{"formula": "spinel ZnSc2O4", "xc": "MACE-MPA-0 (machine-learned potential)", "compression modulus [GPa]": 158}
{"formula": "LuNbO4", "sg": "P2/c", "case": "(001) biaxial strain, ε∥ = +1.5%, ε⊥ = 0", "xc": "HSE06@PBE", "calculated band gap [eV]": 5.45}
{"formula": "CuAuO2", "sg": "R-3m", "xc": "DFT (PBE)", "calculated band gap [eV]": 0.00}
{"formula": "Sr2PbTi3O9", "sg": "P4/mmm", "case": "4 GPa", "xc": "DFT (r2SCAN)", "remark": "doubtful", "harmonic mean of the directional hole effective masses [mₑ]": 1.402}
{"formula": "MnCoNi6", "sg": "P4/mmm", "xc": "PET-OMat-S (machine-learned potential)", "lowest optical phonon frequency at Γ (imaginary shown as negative) [1/cm]": 145.2}
{"formula": "tetragonal HfO2", "xc": "DFT (PBE)", "relative energy vs. the Pca21 polymorph [meV per atom]": 25.08}
{"formula": "Sb2GaAs3", "sg": "P3m1", "xc": "DFT (LDA)", "enthalpy of formation [eV per atom]": 0.10}
{"formula": "Rb3NaMg4F12", "sg": "Im-3m", "case": "(111) biaxial strain, ε∥ = +2.25%, ε⊥ = 0", "xc": "DFT (PBE)", "remark": "doubtful", "harmonic mean of the directional hole effective masses [mₑ]": 2.824}
{"formula": "Ba2ScTaO6", "sg": "P4/mmm", "case": "(001) in-plane biaxial strain of -2.4%", "xc": "DFT (r2SCAN)", "remark": "doubtful", "harmonic mean of the directional hole effective masses [mₑ]": 1.611}
{"formula": "Zr3Ta2Nb2N7", "sg": "R3m", "xc": "PET-OMAD-S (machine-learned potential)", "remark": "without LO-TO splitting", "highest optical phonon frequency at Γ [1/cm]": 601}
{"formula": "BaPbTi2O6", "sg": "P4/mmm", "xc": "MACE-MPA-0+D3(BJ) (machine-learned potential)", "enthalpy of formation [eV per atom]": -2.91}
{"formula": "Mn2CoPtNi4", "sg": "Pmm2", "xc": "DFT (r2SCAN)", "remark": "doubtful: it includes the strain energy of another functional's geometry", "enthalpy of formation [eV per atom]": -0.22}
{"formula": "InAlBi2", "sg": "Pmmm", "xc": "DFT (PBE)", "enthalpy of formation [eV per atom]": 0.14}
{"formula": "MgLa4HgSe8", "sg": "I-4", "xc": "PBE+D3(BJ)", "harmonic mean of the directional hole effective masses [mₑ]": 0.647}
{"formula": "Ta4AlC3 MAX phase", "xc": "DFT (r2SCAN)", "volumetric mass density [g cm⁻³]": 12.76, "average nearest-neighbor distance [angstrom]": 2.277, "a [angstrom]": 3.129, "c lattice constant [angstrom]": 24.16, "mean distance between the Ta site and its first-shell neighbors [angstrom]": 2.209, "lab value": "density = 13.18 g/cm³, a = 3.087, c = 23.7 Å (β (413 MAX phase))"}
{"formula": "Sr2TiSnO6", "sg": "I4/m", "case": "(001) in-plane biaxial strain of +0.5%", "xc": "PET-MAD-S 1.6 (machine-learned potential)", "strain energy per atom [meV per atom]": 0.584, "avg. in-plane stress (+ = tension) [GPa]": 1.484}